{"compound": "hexagonal TiCrSn₄", "space_group": "P6₂22", "system": "(10-10) face", "method": "DFT-r2SCAN", "surface energy [J/m2]": 0.81}